With HSE06, we obtain for the (110) surface of SrSnO3 (Cmcm) (6.1 Å film) a CBM depth below vacuum of 3.0 eV. Calculations on Ti2V2Mn(110) surface (I4/mmm) (4.3 Å film) with r2SCAN+rVV10 (remark: doubtful: it includes the strain energy of another functional's geometry) yield an E_surf of 2.3 J m-2. With HSE06, we obtain for RbAuSeS2(110) surface (C2/c) (10.9 Å film) a CBM depth below vacuum of 3.1 eV. With r2SCAN, we obtain for Sr2LaFe3O9 (P-3m1) an atomic volume of 11 Å³ per atom.